formula	space group	system	method	remark	theoretical E_gap [eV]	observed
InNaCs2I6	P4/mmm	-	HSE06	doubtful: the step to a band edge, which was taken from another method's bands, may not hold here	0.53	-
Cu2Se	Pn-3m	-	HSE06	-	2.89	Cu2Se (phase not stated): band gap = 1.4 eV
FeOCl	P2/c	-0.5% uniaxial strain along [100]	LDA+U	-	1.81	unstrained FeOCl (Pmmn): band gap = 1.9 eV
Ni2AuAg	C2/m	spins ferromagnetic	r2SCAN+rVV10	-	0.00	-
WSeTe	P-3m1	-	HSE06@PBE	-	0.97	-
GaAl2Sb3	Imm2	+2.25% uniaxial strain along [010]	mBJ	-	1.30	-
ordered NiGe0.5Si0.5	Pmn2_1	+2% isotropic strain within the (010) plane	PW91	-	0.00	-
Ga6PAs2Sb3	Pm	under uniaxial strain of +1.5% in the [001] direction	HSE06	doubtful: the step to a band edge, which was taken from another method's bands, may not hold here	0.15	-
MgCdHgSe3	P3m1	-	GW (G0W0@PBE)	-	0.76	-
Bi2Te3	-	sheet, -1% biaxial strain in its plane	PBE0@PBE	-	2.22	-
GeSiO4	Cmmm	+1.5% biaxial strain in the (001) plane	PBE0@PBE	-	5.10	-
PtSn2TiS8	P2/m	under uniaxial strain of -2.25% in the [100] direction	PBE+D3(BJ)	-	0.00	-
Mo2WAl	P2/m	-	PBEsol	-	0.00	-
PdFe	R-3m	AFM, alternating (10-11) planes	PBE	-	0.00	-
CaCdC2O6	R-3	-	HSE06	-	5.63	-
Mg4SSe3	Pm	-3.6% uniaxial strain along [001], other dimensions held	r²SCAN	-	3.56	-
HgBe2SeTe2	I-4m2	-	PBE+D3(BJ)	-	0.67	-
ReWS4	-	2D form	HSE06	-	0.00	-
NaLiTa2O6	Cmmm	-	TPSS	-	2.40	-
ZrSiO4	P6_3mc	-	PBE	-	4.92	ZrSiO4 (amorphous): band gap = 6.0 eV
Li8BaSrB4O12	Cmmm	-	HSE06@PBE	-	5.73	-
Co2Ni3Si10	I4/mmm	-2.25% biaxial strain in the (001) plane	r²SCAN	-	0.00	-
zeta-Zn13Fe	-	sheared by +1.5% between the [100] and [010] axes	PBEsol	-	0.00	-
VHf2N3	P-3m1	under biaxial strain of +2.4% in the (11-20) plane, other dimensions fixed	r²SCAN	-	0.00	-